Calculated properties

r2SCAN meta-GGA gives Zr3Hf3Ge2N (space group P-31m) (2:2 superlattice) a density of states N(E) averaged over approximately E_F ± 0.4 eV of 0.703 states/eV per atom.
MS-B86bl predicts that CuYMgP2 (space group P3m1) has a volume of 19.2 Å^3/atom.
r2SCAN meta-GGA predicts that AlCu2Nb (space group P4/mmm) has a heat of formation of -0.14 eV/atom.
r2SCAN meta-GGA gives Al3OsHf2 (space group P6_3/mmc) a density of states N(E) averaged over approximately E_F ± 0.4 eV of 0.576 states/eV per atom.